Relaxed structures from a DFT study of interstitial O near the interface of amorphous HfO2 on monolayer MoS2

They can include metastable forms and reference structures, such as a clean host or a free molecule. Learned potentials proposed many of the starting structures, and made any amorphous part.

A periodic cell (H8Hf46Mo16O97S32, charge -1, net moment 1 μB), relaxed in r2SCAN+rVV10:
199
Lattice="12.6898 0 0 0 10.9897 0 0 0 19.6023" pbc="T T T"
S 1.235 1.387 1.542
S 4.394 1.392 1.539
S 7.572 1.392 1.521
S 5.983 4.131 1.526
S 9.178 4.128 1.539
S 12.347 4.128 1.533
S 1.244 6.871 1.518
S 4.386 6.893 1.546
S 7.575 6.883 1.513
S 10.744 6.87 1.519
S 2.831 9.643 1.525
S 12.352 9.636 1.501
S 9.166 9.66 1.534
S 10.763 1.398 1.555
S 2.811 4.128 1.557
S 5.982 9.644 1.55
Mo 2.815 0.474 3.104
Mo 5.988 0.48 3.096
Mo 9.157 0.486 3.091
Mo 12.345 0.459 3.095
Mo 1.232 3.214 3.115
Mo 4.407 3.219 3.1
Mo 7.576 3.223 3.08
Mo 10.761 3.231 3.109
Mo 2.82 5.965 3.1
Mo 5.991 5.971 3.076
Mo 9.159 5.972 3.079
Mo 12.342 5.969 3.076
Mo 1.243 8.707 3.066
Mo 4.405 8.72 3.098
Mo 7.57 8.713 3.073
Mo 10.767 8.707 3.054
S 6 4.147 4.638
S 9.157 4.148 4.648
S 1.237 6.886 4.643
S 4.416 6.884 4.647
S 7.575 6.891 4.63
S 10.743 6.885 4.619
S 2.812 9.621 4.649
S 9.172 9.604 4.592
S 12.351 9.598 4.61
S 1.219 1.37 4.659
S 4.405 1.388 4.661
S 7.569 1.4 4.652
S 10.74 1.382 4.655
S 2.833 4.136 4.668
S 12.342 4.16 4.657
S 5.999 9.631 4.656
H 9.023 10.108 6.695
H 11.241 7.439 7.001
H 9.028 3.395 7.133
O 2.501 2.041 7.206
O 12.076 2.576 7.324
O 11.915 10.678 7.254
H 6.315 5.421 7.441
O 12.136 7.528 7.352
O 9.168 10.786 7.364
O 6.727 6.298 7.549
Hf 10.731 1.201 7.551
O 1.613 4.775 7.593
O 3.65 6.634 7.64
O 5.347 3.879 7.788
O 4.321 9.808 7.813
O 8.965 2.802 7.902
O 1.915 9.798 7.955
Hf 3.114 0.532 8.318
O 5.188 1.097 8.256
Hf 1.052 2.866 8.329
Hf 3.615 4.734 8.272
O 11.031 5.009 8.297
Hf 12.663 9.297 8.394
O 7.588 8.978 8.484
Hf 0.119 5.833 8.553
Hf 3.258 8.242 8.635
Hf 6.614 2.588 8.663
Hf 5.995 10.212 8.847
O 1.298 7.533 9.043
O 7.517 0.674 9.25
O 1.07 1.126 9.291
Hf 7.241 7.04 9.257
O 10.489 0.712 9.444
O 9.149 6.454 9.409
O 10.731 8.851 9.41
Hf 9.125 10.053 9.421
O 7.51 4.407 9.543
O 2.988 3.199 9.566
Hf 9.641 4.419 9.58
O 5.32 8.098 9.56
O 0.579 4.271 9.862
O 3.756 5.534 10.155
O 3.192 0.168 10.32
O 0.452 9.726 10.338
O 12.213 6.554 10.44
O 5.972 2.545 10.523
O 11.13 3.196 10.552
O 3.072 8.285 10.755
O 5.804 10.577 10.776
O 8.476 8.532 10.869
O 8.566 2.647 11.013
Hf 10.247 7.35 10.98
O 6.54 6.227 11.079
Hf 1.192 0.518 11.182
Hf 0.863 7.965 11.179
Hf 10.33 1.579 11.318
Hf 4.656 6.984 11.274
O 8.902 10.931 11.32
Hf 7.124 1.058 11.434
Hf 3.013 3.976 11.449
O 10.263 5.331 11.351
Hf 6.902 4.168 11.554
Hf 12.228 4.683 11.632
Hf 4.062 10.187 11.873
O 1.568 5.372 11.955
O 1.846 2.284 12.074
O 11.661 8.295 12.133
O 12.074 0.761 12.182
O 4.949 4.258 12.275
O 5.283 8.604 12.47
O 2.087 10.216 12.474
Hf 8.31 9.285 12.787
O 4.58 0.636 13.042
O 8.241 4.67 13.046
O 9.32 7.378 13.028
O 1.481 7.862 13.036
O 6.883 2.428 13.05
O 3.782 6.586 13.095
O 7.168 10.867 13.182
O 9.835 1.689 13.289
O 12.338 3.523 13.322
O 12.136 6.073 13.459
O 9.992 9.83 13.554
O 2.881 3.985 13.671
Hf 1.896 6.072 13.972
Hf 11.232 0.353 14.122
Hf 1.38 2.584 14.111
Hf 11.117 7.916 14.142
O 6.067 5.954 14.164
Hf 8.564 3.008 14.287
Hf 5.062 7.74 14.319
Hf 4.74 4.419 14.447
Hf 8.099 6.284 14.438
O 7.218 8.322 14.401
Hf 1.66 9.432 14.389
Hf 5.944 0.873 14.459
O 1.746 0.544 14.648
O 12.313 9.599 14.555
O 3.655 9.189 14.786
Hf 11.608 4.777 15.033
O 4.843 2.472 15.158
O 0.986 4.592 15.236
O 9.998 6.085 15.196
O 12.489 1.785 15.32
O 10.237 3.278 15.411
O 3.548 5.795 15.419
O 1.644 7.525 15.375
O 7.801 4.492 15.518
O 7.569 1.763 15.553
O 5.791 10.317 15.703
O 10.207 0.563 15.778
O 12.043 6.935 15.909
O 9.918 8.687 15.899
O 2.303 2.603 16.08
O 5.261 7.803 16.341
O 7.811 6.915 16.487
O 5.33 4.488 16.611
Hf 7.138 8.883 16.578
O 1.684 9.693 16.62
Hf 1.294 0.737 16.692
Hf 3.932 9.518 16.838
Hf 11.251 2.16 16.996
O 11.88 4.234 17.049
Hf 4.267 2.451 17.117
Hf 1.276 4.015 17.223
Hf 10.377 7.058 17.183
Hf 0.844 7.715 17.217
O 3.359 0.539 17.306
Hf 7.232 5.066 17.346
Hf 10.284 10.205 17.299
O 8.119 10.504 17.275
O 12.094 0.218 17.379
Hf 3.859 6.01 17.403
Hf 7.768 1.555 17.526
O 1.746 5.919 17.714
O 3.133 7.941 17.823
O 11.755 8.748 17.782
O 5.819 1.553 17.95
O 0.538 2.296 17.976
O 3.287 3.993 18.044
O 5.704 9.393 18.142
O 9.779 1.373 18.153
O 7.802 3.424 18.198
O 9.209 5.615 18.172
O 9.142 8.445 18.274
O 5.7 6.113 18.522
O 11.991 6.765 18.472
H 5.92 10.251 18.538
H 9.596 4.858 18.625
H 5.863 6.964 18.948
H 9.015 8.296 19.216

A periodic cell (H8Hf46Mo16O97S32), relaxed in r2SCAN+rVV10:
199
Lattice="12.6898 0 0 0 10.9897 0 0 0 19.6023" pbc="T T T"
O 11.879 6.369 0.982
S 10.546 7.151 1.217
S 7.807 1.401 1.532
S 11.038 1.378 1.516
S 0.042 3.99 1.501
S 9.441 4.117 1.493
S 1.687 6.855 1.514
S 7.732 6.886 1.515
S 12.652 9.626 1.455
S 9.377 9.728 1.487
S 1.559 1.351 1.55
S 4.675 1.39 1.599
S 3.144 4.107 1.615
S 6.241 4.134 1.583
S 4.685 6.896 1.623
S 3.14 9.635 1.557
S 6.238 9.649 1.589
Mo 0.03 5.9 2.917
Mo 11.052 3.227 3.044
Mo 9.364 5.972 3.003
Mo 1.519 8.686 3.047
Mo 11.002 8.774 2.97
Mo 3.099 0.45 3.147
Mo 12.627 0.441 3.064
Mo 6.263 0.478 3.143
Mo 9.416 0.498 3.072
Mo 1.545 3.163 3.135
Mo 7.863 3.224 3.086
Mo 6.261 5.97 3.149
Mo 7.843 8.719 3.086
Mo 4.7 3.204 3.176
Mo 3.138 5.951 3.16
Mo 4.685 8.714 3.162
S 11.07 6.859 4.385
S 11.018 1.394 4.609
S 9.471 4.165 4.607
S 12.622 4.168 4.598
S 1.47 6.852 4.615
S 9.464 9.617 4.58
S 12.602 9.581 4.577
S 1.471 1.329 4.67
S 4.68 1.364 4.724
S 7.867 1.411 4.664
S 3.106 4.114 4.734
S 6.316 4.13 4.697
S 4.7 6.884 4.73
S 7.887 6.897 4.654
S 3.053 9.589 4.68
S 6.294 9.629 4.699
H 8.994 10.101 6.682
H 11.226 7.437 6.912
H 8.978 3.408 7.149
O 2.443 2.053 7.229
O 11.834 10.655 7.242
O 12.008 2.581 7.333
O 12.087 7.513 7.342
O 9.086 10.796 7.343
H 6.237 5.431 7.415
Hf 10.672 1.195 7.54
O 6.648 6.306 7.533
O 1.527 4.767 7.601
O 3.576 6.625 7.611
O 5.265 3.876 7.773
O 4.244 9.797 7.812
O 8.897 2.811 7.913
O 1.841 9.783 7.954
Hf 3.037 0.519 8.316
O 5.106 1.089 8.256
Hf 0.981 2.859 8.342
Hf 3.53 4.728 8.252
O 10.95 4.989 8.338
Hf 12.594 9.287 8.392
O 7.503 8.974 8.469
Hf 6.527 2.59 8.646
Hf 0.034 5.823 8.555
Hf 3.189 8.221 8.626
Hf 5.916 10.209 8.841
O 1.229 7.515 9.049
O 7.438 0.673 9.238
Hf 7.137 7.041 9.25
O 0.976 1.11 9.287
O 10.416 0.712 9.434
O 9.046 6.429 9.417
O 10.642 8.844 9.396
Hf 9.037 10.06 9.398
O 7.408 4.403 9.546
O 2.916 3.201 9.572
Hf 9.543 4.398 9.604
O 5.231 8.085 9.565
O 0.527 4.261 9.897
O 3.634 5.559 10.138
O 3.102 0.18 10.316
O 0.375 9.704 10.348
O 12.127 6.548 10.435
O 5.884 2.538 10.51
O 11.061 3.19 10.573
O 2.99 8.291 10.757
O 8.378 8.54 10.841
O 5.726 10.573 10.775
Hf 10.149 7.352 10.931
O 8.496 2.653 11
O 6.434 6.225 11.084
Hf 1.099 0.519 11.184
Hf 0.812 7.937 11.17
Hf 10.249 1.567 11.315
Hf 4.551 6.967 11.293
O 8.815 10.933 11.306
Hf 7.041 1.065 11.419
Hf 2.868 4.002 11.429
O 10.193 5.339 11.375
Hf 6.778 4.163 11.544
Hf 12.136 4.676 11.63
Hf 3.971 10.186 11.852
O 1.445 5.442 11.956
O 1.723 2.304 12.082
O 11.577 8.265 12.122
O 11.985 0.759 12.197
O 4.814 4.261 12.264
O 5.172 8.601 12.481
O 2.005 10.243 12.484
Hf 8.199 9.3 12.756
O 6.793 2.439 13.028
O 8.134 4.683 13.02
O 9.219 7.397 12.981
O 1.444 7.889 13.032
O 4.473 0.619 13.05
O 3.692 6.556 13.132
O 7.076 10.884 13.177
O 9.749 1.697 13.294
O 12.249 3.582 13.362
O 9.895 9.836 13.514
O 12.135 6.155 13.642
O 2.72 4.029 13.673
Hf 1.728 6.078 13.985
Hf 11.123 0.359 14.136
Hf 1.265 2.597 14.134
Hf 11.001 7.944 14.054
O 5.963 5.958 14.182
Hf 8.478 3.023 14.273
Hf 4.968 7.753 14.331
Hf 5.838 0.889 14.446
Hf 4.581 4.47 14.431
Hf 7.997 6.291 14.381
O 7.129 8.323 14.387
Hf 1.546 9.456 14.382
O 12.195 9.589 14.553
O 1.65 0.542 14.663
O 3.499 9.102 14.838
O 4.728 2.508 15.124
O 9.938 6.173 15.123
Hf 11.51 4.784 15.164
O 12.387 1.765 15.343
O 0.88 4.569 15.319
O 1.31 7.537 15.38
O 7.465 1.799 15.529
O 10.128 3.277 15.455
O 7.751 4.532 15.499
O 3.384 5.836 15.463
O 5.649 10.309 15.671
O 10.123 0.545 15.807
O 9.855 8.721 15.866
O 2.203 2.599 16.104
O 11.925 6.567 16.396
O 5.193 7.805 16.36
O 7.792 6.929 16.46
O 5.227 4.506 16.592
Hf 7.033 8.898 16.587
O 1.583 9.678 16.646
Hf 1.22 0.722 16.713
Hf 3.843 9.519 16.848
Hf 11.165 2.095 17.033
Hf 4.173 2.469 17.089
Hf 10.101 7.12 17.092
O 8.018 10.546 17.147
O 11.774 4.096 17.153
Hf 0.758 7.736 17.243
O 3.284 0.535 17.294
Hf 1.164 3.99 17.29
Hf 7.139 5.074 17.316
Hf 10.193 10.193 17.35
O 12.011 0.125 17.401
Hf 3.744 5.996 17.434
Hf 7.688 1.565 17.497
O 1.568 5.934 17.829
O 3.013 7.921 17.804
O 5.743 1.584 17.913
O 11.523 8.473 17.932
O 0.484 2.216 18.01
O 3.188 4.007 18.047
O 7.774 3.447 18.137
O 9.689 1.282 18.193
O 9.111 5.663 18.215
O 8.845 8.517 18.22
O 5.601 9.43 18.15
O 5.613 6.103 18.507
H 5.798 10.291 18.55
H 9.49 4.868 18.608
H 5.769 6.933 18.975
H 8.732 8.297 19.15

A periodic cell (H8Hf46Mo16O97S32), relaxed in r2SCAN+rVV10:
199
Lattice="12.6898 0 0 0 10.9897 0 0 0 19.6023" pbc="T T T"
O 2.995 5.06 1.047
S 2.979 3.515 1.282
S 1.343 1.257 1.53
S 4.594 1.261 1.55
S 7.715 1.351 1.532
S 10.9 1.354 1.549
S 6.125 4.099 1.495
S 9.32 4.089 1.5
S 12.501 4.086 1.476
S 7.721 6.868 1.494
S 10.895 6.852 1.467
S 1.335 6.983 1.48
S 4.603 7.011 1.536
S 9.316 9.629 1.536
S 12.482 9.621 1.508
S 2.987 9.63 1.555
S 6.158 9.628 1.579
Mo 2.971 6.043 2.946
Mo 1.343 3.11 3.046
Mo 6.13 5.947 3.041
Mo 9.31 5.934 3.034
Mo 12.504 5.938 3.012
Mo 10.914 8.673 3.047
Mo 2.962 0.438 3.129
Mo 6.156 0.434 3.141
Mo 12.469 0.414 3.111
Mo 9.303 0.456 3.094
Mo 4.597 3.112 3.058
Mo 7.726 3.204 3.059
Mo 10.907 3.207 3.072
Mo 1.37 8.714 3.082
Mo 4.576 8.73 3.135
Mo 7.732 8.678 3.088
S 2.969 4.152 4.461
S 10.873 1.379 4.65
S 6.139 4.119 4.613
S 9.313 4.129 4.615
S 12.504 4.129 4.605
S 1.403 6.841 4.586
S 4.533 6.837 4.609
S 7.727 6.83 4.608
S 10.906 6.825 4.571
S 9.335 9.57 4.601
S 12.474 9.565 4.636
S 1.35 1.343 4.663
S 4.553 1.356 4.692
S 7.736 1.399 4.661
S 2.953 9.597 4.684
S 6.179 9.592 4.704
H 9.017 10.121 6.684
H 11.225 7.442 6.987
H 9.004 3.416 7.15
O 2.471 2.049 7.211
O 12.041 2.592 7.329
O 11.874 10.677 7.26
H 6.269 5.444 7.414
O 12.111 7.524 7.359
O 9.124 10.807 7.352
Hf 10.703 1.211 7.55
O 6.678 6.318 7.541
O 1.573 4.777 7.598
O 3.618 6.639 7.616
O 5.301 3.887 7.773
O 4.282 9.807 7.812
O 8.929 2.822 7.917
O 1.878 9.792 7.956
Hf 3.074 0.529 8.311
O 5.144 1.101 8.252
Hf 1.021 2.866 8.329
Hf 3.572 4.745 8.26
O 10.989 5.002 8.337
Hf 12.632 9.3 8.399
O 7.539 8.986 8.472
Hf 6.563 2.601 8.649
Hf 0.078 5.83 8.558
Hf 3.229 8.233 8.63
Hf 5.953 10.221 8.841
O 1.27 7.522 9.051
O 7.474 0.685 9.242
O 1.015 1.124 9.286
Hf 7.175 7.052 9.254
O 10.449 0.723 9.444
O 9.085 6.441 9.417
O 10.679 8.855 9.4
Hf 9.075 10.07 9.402
O 7.446 4.415 9.549
O 2.955 3.208 9.568
Hf 9.581 4.41 9.603
O 5.269 8.097 9.571
O 0.563 4.268 9.891
O 3.675 5.566 10.145
O 3.139 0.187 10.314
O 12.167 6.556 10.437
O 0.412 9.714 10.35
O 5.92 2.549 10.513
O 11.097 3.2 10.571
O 3.03 8.299 10.761
O 8.416 8.549 10.844
O 5.762 10.584 10.775
Hf 10.188 7.362 10.935
O 8.532 2.663 11.005
O 6.474 6.236 11.089
Hf 1.137 0.53 11.182
Hf 0.851 7.946 11.17
Hf 10.286 1.58 11.32
Hf 4.59 6.976 11.299
O 8.852 10.942 11.311
Hf 7.079 1.075 11.42
Hf 2.914 4.005 11.431
O 10.231 5.348 11.374
Hf 6.818 4.173 11.547
Hf 12.176 4.684 11.627
Hf 4.008 10.195 11.851
O 1.489 5.442 11.955
O 1.765 2.311 12.08
O 11.616 8.275 12.124
O 12.023 0.769 12.199
O 4.855 4.274 12.269
O 5.212 8.612 12.482
O 2.042 10.25 12.481
Hf 8.239 9.309 12.758
O 6.831 2.446 13.032
O 8.172 4.691 13.024
O 9.258 7.404 12.983
O 1.485 7.894 13.029
O 4.508 0.628 13.051
O 3.735 6.565 13.143
O 7.112 10.891 13.176
O 9.785 1.702 13.3
O 12.283 3.585 13.356
O 9.935 9.842 13.52
O 12.172 6.159 13.632
O 2.763 4.034 13.673
Hf 1.772 6.083 13.984
Hf 11.162 0.366 14.138
Hf 1.302 2.604 14.13
Hf 11.042 7.949 14.058
O 6.002 5.971 14.19
Hf 8.514 3.03 14.276
Hf 5.012 7.768 14.334
Hf 5.877 0.899 14.443
Hf 4.62 4.485 14.441
Hf 8.037 6.3 14.384
O 7.171 8.334 14.39
Hf 1.586 9.463 14.377
O 12.235 9.595 14.556
O 1.684 0.548 14.659
O 3.541 9.117 14.835
O 4.77 2.517 15.125
O 9.975 6.179 15.124
Hf 11.546 4.791 15.155
O 12.425 1.772 15.343
O 0.915 4.574 15.307
O 1.358 7.545 15.372
O 7.505 1.803 15.534
O 10.166 3.283 15.455
O 7.791 4.542 15.502
O 3.418 5.836 15.479
O 5.695 10.32 15.669
O 10.164 0.548 15.811
O 9.894 8.728 15.875
O 2.241 2.601 16.094
O 11.966 6.584 16.374
O 5.235 7.822 16.361
O 7.835 6.943 16.468
O 5.271 4.514 16.6
Hf 7.073 8.91 16.585
O 1.624 9.687 16.641
Hf 1.258 0.731 16.709
Hf 3.881 9.523 16.847
Hf 11.203 2.106 17.032
Hf 4.213 2.468 17.084
O 11.809 4.111 17.147
Hf 10.149 7.125 17.097
Hf 0.803 7.745 17.235
O 8.061 10.547 17.17
O 3.323 0.542 17.292
Hf 1.2 4 17.274
Hf 7.182 5.084 17.32
O 12.054 0.136 17.407
Hf 10.239 10.199 17.354
Hf 7.727 1.571 17.502
Hf 3.779 5.994 17.457
O 1.591 5.939 17.828
O 3.049 7.925 17.801
O 5.78 1.59 17.919
O 11.582 8.475 17.929
O 0.523 2.231 18.005
O 3.221 4.01 18.022
O 7.812 3.453 18.141
O 5.638 9.449 18.147
O 9.729 1.296 18.193
O 9.156 5.671 18.219
O 8.924 8.518 18.245
O 5.66 6.118 18.504
H 5.833 10.318 18.532
H 9.532 4.878 18.619
H 5.821 6.948 18.969
H 8.797 8.335 19.182

A periodic cell (H8Hf46Mo16O97S32), relaxed in r2SCAN+rVV10:
199
Lattice="12.6898 0 0 0 10.9897 0 0 0 19.6023" pbc="T T T"
O 0.64 3.795 0.978
S 11.971 4.533 1.21
S 10.808 7.079 1.442
S 12.492 9.758 1.449
S 1.461 1.392 1.477
S 7.682 1.519 1.534
S 10.883 1.524 1.49
S 3.11 4.248 1.518
S 6.131 4.253 1.549
S 9.194 4.251 1.509
S 1.376 6.999 1.455
S 4.539 7.025 1.548
S 7.672 7.012 1.511
S 2.998 9.739 1.511
S 9.275 9.798 1.496
S 4.565 1.501 1.554
S 6.115 9.773 1.559
Mo 1.458 3.292 2.92
Mo 12.488 0.595 3.014
Mo 10.812 3.357 3.022
Mo 9.272 6.105 3.047
Mo 12.416 6.161 2.975
Mo 1.381 8.825 3.025
Mo 10.885 8.86 3.011
Mo 2.977 0.561 3.093
Mo 6.129 0.593 3.121
Mo 9.293 0.612 3.059
Mo 4.578 3.333 3.12
Mo 7.694 3.349 3.108
Mo 2.946 6.076 3.05
Mo 6.117 6.091 3.096
Mo 4.543 8.833 3.108
Mo 7.702 8.841 3.068
S 12.513 4.259 4.414
S 1.356 1.53 4.567
S 10.887 1.516 4.6
S 2.923 4.234 4.607
S 9.303 4.29 4.639
S 1.335 6.993 4.582
S 4.513 6.986 4.645
S 7.715 7.019 4.629
S 10.863 7.029 4.569
S 2.93 9.722 4.644
S 9.318 9.742 4.566
S 12.491 9.748 4.553
S 4.537 1.495 4.684
S 7.727 1.511 4.662
S 6.135 4.277 4.677
S 6.138 9.738 4.672
H 8.998 10.1 6.687
H 11.229 7.409 6.992
O 2.464 1.997 7.212
H 9.01 3.387 7.158
O 12.043 2.559 7.332
O 11.867 10.636 7.259
H 6.277 5.401 7.422
O 12.114 7.486 7.37
O 9.119 10.78 7.359
Hf 10.705 1.177 7.548
O 6.691 6.274 7.541
O 1.574 4.735 7.608
O 3.622 6.593 7.621
O 5.303 3.843 7.778
O 4.283 9.764 7.813
O 8.935 2.785 7.919
O 1.878 9.748 7.958
Hf 3.074 0.485 8.314
O 5.144 1.058 8.255
Hf 1.021 2.823 8.332
Hf 3.573 4.701 8.268
O 10.991 4.962 8.345
Hf 12.632 9.263 8.402
O 7.543 8.946 8.472
Hf 0.08 5.788 8.566
Hf 3.23 8.19 8.631
Hf 6.566 2.558 8.654
Hf 5.954 10.178 8.844
O 1.274 7.481 9.057
O 7.474 0.644 9.248
O 1.012 1.081 9.293
Hf 7.179 7.012 9.257
O 10.45 0.688 9.441
O 9.088 6.399 9.423
O 10.68 8.817 9.406
Hf 9.077 10.032 9.404
O 2.956 3.162 9.572
O 7.45 4.37 9.554
Hf 9.585 4.368 9.611
O 5.274 8.054 9.569
O 0.565 4.224 9.899
O 3.678 5.519 10.151
O 3.14 0.144 10.318
O 12.172 6.514 10.445
O 0.415 9.673 10.355
O 5.923 2.506 10.518
O 11.1 3.159 10.581
O 3.034 8.258 10.761
O 8.417 8.506 10.846
O 5.764 10.54 10.778
Hf 10.192 7.32 10.938
O 8.534 2.62 11.011
O 6.476 6.192 11.09
Hf 1.14 0.487 11.188
Hf 0.857 7.906 11.175
Hf 10.289 1.536 11.323
Hf 4.594 6.936 11.298
O 8.855 10.899 11.313
Hf 7.08 1.032 11.425
Hf 2.916 3.958 11.437
O 10.237 5.308 11.38
Hf 6.823 4.129 11.553
Hf 12.181 4.64 11.635
Hf 4.011 10.152 11.855
O 1.492 5.395 11.962
O 1.769 2.266 12.09
O 11.621 8.23 12.129
O 12.024 0.724 12.201
O 4.859 4.219 12.273
O 5.215 8.567 12.486
O 2.044 10.203 12.485
Hf 8.239 9.263 12.761
O 6.837 2.403 13.038
O 8.18 4.647 13.03
O 9.262 7.36 12.986
O 1.492 7.846 13.034
O 4.515 0.586 13.053
O 3.739 6.516 13.136
O 7.116 10.847 13.181
O 9.791 1.661 13.303
O 12.298 3.548 13.369
O 9.935 9.796 13.522
O 2.766 3.99 13.681
O 12.184 6.118 13.652
Hf 1.772 6.034 13.991
Hf 11.163 0.32 14.142
Hf 1.31 2.559 14.143
Hf 11.044 7.907 14.059
O 6.011 5.92 14.187
Hf 8.523 2.988 14.281
Hf 5.011 7.713 14.334
Hf 5.882 0.854 14.449
Hf 4.628 4.434 14.438
Hf 8.045 6.255 14.391
O 7.174 8.286 14.393
Hf 1.59 9.415 14.382
O 12.24 9.551 14.553
O 1.699 0.502 14.665
O 3.545 9.065 14.838
O 4.772 2.47 15.13
O 9.988 6.14 15.132
Hf 11.561 4.747 15.176
O 12.429 1.718 15.339
O 0.929 4.526 15.338
O 1.355 7.496 15.381
O 7.51 1.76 15.536
O 10.176 3.241 15.461
O 7.802 4.499 15.511
O 3.432 5.8 15.467
O 5.696 10.272 15.672
O 10.161 0.503 15.812
O 9.909 8.682 15.88
O 2.246 2.555 16.114
O 11.978 6.517 16.411
O 5.237 7.766 16.361
O 7.839 6.9 16.474
O 5.278 4.472 16.596
Hf 7.073 8.863 16.585
O 1.632 9.635 16.646
Hf 1.265 0.677 16.71
Hf 3.887 9.477 16.848
Hf 11.212 2.052 17.032
Hf 4.219 2.421 17.093
Hf 10.161 7.081 17.105
O 11.818 4.052 17.168
Hf 0.814 7.694 17.248
O 8.061 10.498 17.171
O 3.33 0.492 17.299
Hf 1.21 3.94 17.316
Hf 7.186 5.04 17.325
O 12.056 0.076 17.397
Hf 3.791 5.953 17.44
Hf 10.242 10.152 17.36
Hf 7.734 1.525 17.503
O 1.616 5.889 17.847
O 3.059 7.879 17.804
O 5.789 1.537 17.917
O 11.594 8.428 17.937
O 0.516 2.158 17.998
O 3.242 3.961 18.048
O 7.812 3.409 18.147
O 5.646 9.387 18.149
O 9.733 1.244 18.194
O 9.161 5.628 18.22
O 8.938 8.475 18.256
O 5.655 6.069 18.515
H 5.844 10.249 18.546
H 9.554 4.837 18.607
H 5.81 6.898 18.985
H 8.797 8.278 19.188
